| Compound | Space group | Functional | Remark | Result |
|---|---|---|---|---|
| CuBS2(103) with a SnO2(101) overlayer | - | r2SCAN+rVV10 with HSE06 band edges | - | valence offset (film less substrate) -2.44 eV; conduction offset (film less substrate) -2.32 eV |
| I4/mmm KrF2(101) on Cmcm Ta3N5(023) | - | r2SCAN+rVV10 with HSE06 band edges | - | valence offset (film less substrate) -1.73 eV; conduction offset (film less substrate) 0.677 eV |
| Au(100)/SnF3(100) interface | - | r2SCAN+rVV10 | - | shortest distance across 2.55 Å; interface dipole -0.278 eV |
| NH4Li3CaLu3BeF17 | R3 | DFT (r2SCAN) | - | net moment 0.0 μB/atom |
| NaCl(110)/KInTe2(211) interface | - | r2SCAN+rVV10 | - | work of separation 0.360 J/m²; shortest distance across 2.65 Å; interface dipole -0.141 eV |
| Bi2Se3(0001) with a BaTe(100) overlayer | - | r2SCAN+rVV10 with HSE06 band edges | - | valence offset (film less substrate) 0.823 eV; conduction offset (film less substrate) 2.65 eV |
| F-43m CdSe(100) on I-4 Cu2ZnGeTe4(100), fit 2 | - | r2SCAN+rVV10 | - | work of separation 1.53 J/m²; shortest distance across 2.38 Å; interface dipole 0.744 eV |
| Ti2AlN(10-10) contact to AlSb(110) | - | r2SCAN+rVV10 with HSE06 band edges | this method failed a lab check: a barrier's change between two metals on one substrate | electron barrier 1.00 eV; hole barrier 0.551 eV |
| Sr5Ge3 contact to Ge(100) | - | r2SCAN with HSE06 band edges | - | electron barrier 0.517 eV; hole barrier 0.135 eV |
| GaGeTe(0001) with a GaAs(111)A overlayer, fit 2 | - | r2SCAN+rVV10 with HSE06 band edges | - | valence offset (film less substrate) 0.549 eV; conduction offset (film less substrate) 1.05 eV |
| Pt(111) contact to rhombohedral GeTe(11-20) | - | r2SCAN+rVV10 with HSE06 band edges | this method failed a lab check: a barrier's change between two metals on one substrate | electron barrier 0.667 eV |
| AlGaAs2(001) [zincblende (100)] with a LiF(100) overlayer | - | r2SCAN+rVV10 with HSE06 band edges | - | valence offset (film less substrate) -5.68 eV; conduction offset (film less substrate) 4.42 eV |